{"compound": "orthorhombic TiW₂NbO₈", "space_group": "Cmmm", "system": "(010) facet, d_slab = 10.3 Å", "method": "r2SCAN", "workfunction [eV]": 5.02}
{"compound": "orthorhombic Ir₂Si", "space_group": "Pnma", "system": "(010) facet, d_slab = 6.0 Å", "method": "TM", "workfunction [eV]": 5.10}
{"compound": "cubic MoCo₂Al", "space_group": "Fm3̄m", "system": "(110) facet, d_slab = 8.2 Å", "method": "HSE06", "remark": "doubtful", "workfunction [eV]": 4.97}
{"compound": "orthorhombic V₅Cu", "space_group": "Cmmm", "system": "(010) facet, d_slab = 12.0 Å", "method": "HSE06", "workfunction [eV]": 4.62}
{"compound": "rhombohedral PtPdNi₂", "space_group": "R3m", "system": "(112̄0) facet, d_slab = 4.0 Å", "method": "HSE06", "workfunction [eV]": 4.49}
{"compound": "tetragonal La₂AsTe", "space_group": "P4/mmm", "system": "(110) facet, d_slab = 9.4 Å", "method": "r2SCAN+SOC", "remark": "doubtful", "workfunction [eV]": 2.88}
{"compound": "WNiSi", "space_group": "Pnma", "system": "(001) surface, 10.4 Å film", "method": "HISS", "workfunction [eV]": 4.61}
{"compound": "orthorhombic Ga₃Al₂P₄Sb", "space_group": "Imm2", "system": "(010) facet, d_slab = 5.9 Å", "method": "PBEsol", "workfunction [eV]": 4.91}